DFT results

thermal ALD of IrSi on Si-terminated IrSi(011) (axes b < a < c) from Ir(Me-amd)(CO)2, then Si3H8 (doses: 10 Pa for 2 s then 100 Pa for 10 s, with 5 s purges, Me-amd: N,N'-dimethylacetamidinate) was studied in a mean-field microkinetic model on rev-vdW-DF2 (worse than guessing on published processes) (remark: this model missed its lab check; growth from the precursor alone may be false; the precursor already loosens a ligand as it lands; the model has no sink for the precursor's carbon, so any that stays limits growth; no growth of IrSi, with solid Si3N4 favoured; that may be false, as this functional puts deposition too far uphill), where its net growth per cycle (GPC) of Ir at 100 °C equals 0.00 atoms/nm² and its net growth per cycle (GPC) of Si at 100 °C equals 0.00 atoms/nm².